{"formula": "La2ZrN2S2", "sg": "P-6m2", "xc": "PBE", "cell volume per atom [Å^3/atom]": 20.7}
{"formula": "MoRu3", "sg": "P-6m2", "xc": "PBE", "DOS within ~0.2 eV of E_F [states/eV per atom]": 0.983, "mean Fermi velocity ⟨v_F⟩ [10⁵ m/s]": 4.646}
{"formula": "Na2TaNbO6", "sg": "R3", "xc": "LDA", "calculated smallest direct gap [eV]": 2.651}
{"formula": "YTaCu2Si4", "sg": "P4mm", "case": "+2.4% biaxial strain in the (110) plane, other dimensions held", "xc": "MACE-MPA-0 (machine-learned potential)", "strain-induced change in total energy [meV/atom]": 16.78, "average in-plane normal stress (+ tensile, − compressive) [GPa]": 6.574}
{"formula": "tungstenite (WS2)", "sg": "P63/mmc", "xc": "LDA", "calculated smallest direct gap [eV]": 1.776, "lab value": "smallest direct gap 1.98 eV (300 K, A exciton transition energy, exciton binding not added)"}
{"formula": "Cu3Au-type Ni3Pt", "xc": "PBE", "formation energy per atom [eV atom⁻¹]": -0.07}
{"formula": "Y2ScInN4", "sg": "R-3m", "xc": "LDA", "lowest q = 0 optical phonon frequency ν_opt (minus sign if imaginary) [cm^-1]": 96.62, "average ε_∞": 9.857}
{"formula": "LaGaAl2O6", "sg": "R3", "xc": "MACE-MPA-0+D3(BJ) (machine-learned potential)", "remark": "without LO-TO splitting", "maximum zone-center phonon frequency (no LO-TO splitting) [cm^-1]": 735}
{"formula": "Co2OS", "sg": "R-3m", "case": "ferromagnetic order", "xc": "PBEsol", "DOS within ~0.4 eV of E_F [states/eV per atom]": 1.131, "spin polarization near the Fermi level [%]": -51.88, "maximum atom-resolved spin moment [μB]": 1.160}
{"formula": "Ga5AlN6", "sg": "R3", "case": "biaxially strained by -1.6% in the (0001) plane", "xc": "HSE06@PBE", "calculated smallest direct gap [eV]": 3.662}
{"formula": "YTeCl", "sg": "P63mc", "xc": "PW91", "remark": "doubtful: it includes the strain energy of another functional's geometry", "formation energy per atom [eV atom⁻¹]": -1.76}
{"formula": "BiTeCl", "case": "sheet, +0.8% uniaxial strain along a shortest lattice vector", "xc": "SCAN", "remark": "doubtful", "electron affinity [eV]": 4.13}